Calculated properties

InGaZnO₄ (amorphous, low density, 5.53 g/cm³), Zn atom (bonded to 4 O; 3.97 Å from the defect) at an O vacancy (charge +2; the missing O was bonded to 1 In, 1 Ga and 2 Zn; nearest metals Ga at 2.4 Å, In at 2.5 Å, Zn at 2.5 Å, Zn at 2.8 Å and Ga at 3.2 Å) / r²SCAN (remark: not checked against measurements; a learned potential made the glass; without the cell's charged background, about 0.2 eV higher per unit of positive charge; with the core hole its sign may differ) / initial-state Zn 1s binding energy relative to the average for zinc in the defect-free film 0.11 eV / change in the atom's initial-state Zn 1s binding energy on introducing the defect 0.08 eV